First-principles data

BaGe₂Sb₂ [P4₂mc] was studied in r2SCAN, where its formation energy equals -0.45 eV per atom.
Li2Te [P4/nmm] (carriers: electrons, per-atom: 0.1) was studied in r2SCAN, where its superconducting temperature with 0.1 electrons per atom in r2SCAN equals 19.3 K, its superconducting temperature by anisotropic theory with 0.1 electrons per atom in r2SCAN equals 19.3 K, its electron-phonon coupling λ with 0.1 electrons per atom in r2SCAN equals 1.83 and its logarithmic mean energy of the phonons that couple with 0.1 electrons per atom in r2SCAN equals 10.4 meV.
A (001)-oriented surface of Au₃K₂ [Immm] was studied in PBEsol, where its work function equals 1.61 eV.
AuAlO2 [R-3m] was studied in HSE06, where its volume equals 11.1 Å³ per atom.
Cu₂LaO₄ [C2/m] was studied in r2SCAN+U, where its bulk modulus equals 83 GPa.
Bi₂SrNa₄ [I4₁/amd] was studied in G0W0 from r2SCAN (with r2SCAN's spin-orbit coupling added), where its calculated least direct gap by G0W0 with spin-orbit coupling equals 0.77 eV and its calculated excess of the least direct gap over the band gap by G0W0 with spin-orbit coupling equals 0.00 eV.
Rb2Ge2O3 [R-3m] was studied in r2SCAN+rVV10, where its density equals 4.31 g/cm³, its energy above competing phases equals 73 meV/atom and its cohesive energy equals 4.22 eV/atom.
InNi₄Pa₅ [P4/m] was studied in r2SCAN, from the Fermi surface, where its mean plasma frequency equals 2.92 eV.
NbTi₂O₆ [I4₁/amd] was studied in r2SCAN, where its shear modulus equals 54 GPa and its Young's modulus equals 148 GPa.
Within PBEsol, a (101̄0)-oriented surface of NiTiSb₂ [P3̄m1] (ISPIN = 1) is found to have a surface energy of 1.19 J/m².
Within r2SCAN, RhRuTiSc [F4̄3m] is found to have a magnetic moment of 0.00 μB per atom.
Within r2SCAN, scandium orthoaluminate [Pbcn] is found to have a formation energy of -3.54 eV per atom.